[GGA-PBEsol] Ca2LaBiO6 (space group R-3), (11-20) surface, 12.0 Å film: surface energy per unit area = 0.9 J m⁻²
[PBEsol+D3(BJ)] (100) InGa3Al2P6 surface (space group C2, no. 5), slab thickness = 5.9 Å (remark: doubtful: it includes the strain energy of another functional's geometry): surface energy per unit area = 1.3 J m⁻²
[GGA-PBEsol] (001) CrRh2Te4 surface (space group C2/m, no. 12), slab thickness = 5.9 Å: surface energy per unit area = 1.1 J m⁻²
[HSE] (110) ordered Sr2.5Ca0.5Zn2 surface (space group P4/mmm, no. 123), slab thickness = 10.9 Å (remark: doubtful: it includes the strain energy of another functional's geometry): surface energy per unit area = 0.5 J m⁻²